Calculated properties

* TaRh2 [P6_3/mmc, hexagonal], V_{Rh}× (14-fold site), calculated in a cell of 36 atoms: r2SCAN average outward breathing displacement of the defect's nearest neighbours -0.037 Å, displacement d_max of the most displaced host atom 0.223 Å
* Ga2AlP3 [Pm], neutral Al vacancy (site 2 of 2), 24-atom cell: r2SCAN average outward breathing displacement of the defect's nearest neighbours 0.005 Å, displacement d_max of the most displaced host atom 0.097 Å
* ordered Mg0.4Hg0.2Zn0.4Te [Imm2, orthorhombic], Zn_{Mg}×, calculated in a cell of 30 atoms: HSE06 average outward breathing displacement of the defect's nearest neighbours -0.100 Å, displacement d_max of the most displaced host atom 0.111 Å
* LiSr4Fe3O12 [Im-3m], neutral Sr vacancy, 40-atom cell: r2SCAN average outward breathing displacement of the defect's nearest neighbours 0.053 Å, displacement d_max of the most displaced host atom 0.080 Å
* SrCa2YSe4 [P2/m], neutral Ca-on-Se antisite (next to 3 Ca, 2 Sr and 1 Y), 32-atom cell: r2SCAN average outward breathing displacement of the defect's nearest neighbours 0.173 Å, displacement d_max of the most displaced host atom 0.611 Å
* RuCo3Si4 [P4/mmm, tetragonal], V_{Co}× (site 1 of 2), calculated in a cell of 32 atoms: PBEsol average outward breathing displacement of the defect's nearest neighbours -0.070 Å, displacement d_max of the most displaced host atom 0.070 Å
* Cs3MnI5 [I4/mcm, tetragonal], V_{I}× (next to 1 Mn), calculated in a cell of 36 atoms: r2SCAN average outward breathing displacement of the defect's nearest neighbours 0.473 Å, displacement d_max of the most displaced host atom 0.473 Å
* YCu6Ge2 [P4/mmm, tetragonal], Cu_{Ge}×, calculated in a cell of 36 atoms: r2SCAN average outward breathing displacement of the defect's nearest neighbours -0.021 Å, displacement d_max of the most displaced host atom 0.099 Å